DFT results

When a pair made of an In-on-Ga substitution and a Fe-on-Ga substitution (In_Ga–Fe_Ga) in GaN (gallium nitride) (charge +1, spin 2, about Cs symmetry, nucleus: Ga with 4 N at 1.93 to 1.96 Å, 3.22 Å from the atom with the most spin, mean of 2 alike) is calculated with PBEsol on HSE06 geometries, the quadrupole coupling eQVzz/h of ⁶⁹Ga is 9.35 MHz and the net spin on the atom (in its Voronoi cell) is 0.016 electrons.
When a pair made of a S-on-O substitution and a Mg-on-Ga substitution (S_O–Mg_Ga) in β-gallium oxide (C2/m) (charge 0, spin 1/2, on the O site with 3 Ga at a mean 1.91 Å and the Ga site with 6 O at a mean 2.00 Å, about C1 symmetry, nucleus: Ga with 4 O at 1.82 to 1.88 Å, 2.89 Å from the atom with the most spin) is calculated with PBEsol on HSE06 geometries (remark: this charge is never the stable one), the quadrupole coupling eQVzz/h of ⁶⁹Ga is 17.2 MHz and the net spin on the atom (in its Voronoi cell) is -0.002 electrons.